An O atom (neighbours Zn at 2.02 Å (which has 4 O), In at 2.11 Å (5 O), In at 2.12 Å (5 O), In at 2.27 Å (5 O); 2.54 Å from the defect) at an O vacancy (charge +2; the missing O was bonded to 3 In; nearest metals In at 2.1 Å, In at 2.2 Å, In at 2.2 Å, Zn at 3.0 Å and In at 3.2 Å) in InGaZnO4 with an amorphous structure was studied in r2SCAN with a full core hole (remark: such values missed their lab check; a learned potential made the glass), where its ΔE_onset (O K-edge XAS, relative to the same atom without the defect) equals -0.39 eV and its centre-of-gravity shift of the O K-edge absorption spectrum with respect to the same atom in the defect-free cell equals -0.35 eV.